Computed values

trigonal KLi$_2$AcAs$_2$ (P$\bar{3}$m1)
functional: r2SCAN+rVV10
NN Li–As separation: 2.63 angstrom
NN Ac–As separation: 3.23 angstrom
NN K–Li separation: 3.31 angstrom

triclinic C$_{13}$H$_{10}$ClN$_3$O$_3$ (P$\bar{1}$)
functional: r2SCAN+rVV10
NN H–N separation: 1.04 angstrom
NN C–H separation: 1.08 angstrom
NN C–O separation: 1.22 angstrom
NN C–N separation: 1.33 angstrom
C–C nearest-neighbor distance: 1.38 angstrom
NN C–Cl separation: 1.72 angstrom

monoclinic CsAlThS$_4$ (P2$_1$/m)
functional: r2SCAN+rVV10
NN Al–S separation: 2.21 angstrom
NN Th–S separation: 2.79 angstrom
NN Cs–S separation: 3.40 angstrom

monoclinic CeMoO$_4$Cl (Pc)
functional: r2SCAN+U
NN Mo–O separation: 1.74 angstrom
NN Ce–O separation: 2.46 angstrom
NN Ce–Cl separation: 2.98 angstrom

monoclinic CuCd$_2$NpO$_6$ (C2/m)
functional: r2SCAN
NN Cu–O separation: 1.94 angstrom
NN Np–O separation: 1.94 angstrom
NN Cd–O separation: 2.16 angstrom

hexagonal PuAlSiH (P$\bar{6}$m2)
functional: r2SCAN
NN Al–H separation: 2.08 angstrom
NN Al–Si separation: 2.41 angstrom
NN Pu–H separation: 2.41 angstrom

monoclinic Sr$_4$CaAg$_2$ (P2$_1$/m)
functional: r2SCAN
NN Ca–Ag separation: 3.07 angstrom
NN Sr–Ag separation: 3.29 angstrom

Rh5Zn (P4/mmm)
functional: r2SCAN
NN Rh–Zn separation: 2.65 angstrom
Rh–Rh nearest-neighbor distance: 2.67 angstrom

trigonal NaCuPuCl$_6$ (P$\bar{3}$1c)
functional: r2SCAN+U+rVV10
NN Cu–Cl separation: 2.53 angstrom
NN Pu–Cl separation: 2.62 angstrom
NN Na–Cl separation: 2.76 angstrom

monoclinic CsCu$_3$MnSe$_4$ (P2$_1$/m)
functional: r2SCAN
NN Mn–Se separation: 2.35 angstrom
NN Cu–Se separation: 2.37 angstrom
NN Cs–Se separation: 3.63 angstrom

rhombohedral CaLa$_2$SnO$_6$ (R3)
functional: r2SCAN
NN Sn–O separation: 2.06 angstrom
NN Ca–O separation: 2.27 angstrom
NN La–O separation: 2.35 angstrom

tetragonal MnGaGe (I4/mmm)
functional: r2SCAN
NN Ga–Ge separation: 2.49 angstrom
NN Mn–Ge separation: 2.62 angstrom

triclinic KCeHg$_2$Br$_8$ (P$\bar{1}$)
functional: r2SCAN+rVV10
NN Hg–Br separation: 2.51 angstrom
NN Ce–Br separation: 2.88 angstrom
NN K–Br separation: 3.24 angstrom

hexagonal CaYPd$_8$B$_2$ (P6/mmm)
functional: r2SCAN
NN Pd–B separation: 2.15 angstrom
Pd–Pd nearest-neighbor distance: 2.70 angstrom
NN Ca–Pd separation: 3.08 angstrom
NN Y–Pd separation: 3.12 angstrom

monoclinic Rb$_3$PuBr$_7$ (Cm)
functional: r2SCAN+rVV10
NN Pu–Br separation: 2.74 angstrom
NN Rb–Br separation: 3.35 angstrom

tetragonal Ba$_2$NiBiN (P4/mmm)
functional: r2SCAN+rVV10
NN Ni–N separation: 1.77 angstrom
NN Ba–N separation: 3.04 angstrom
NN Ba–Bi separation: 3.52 angstrom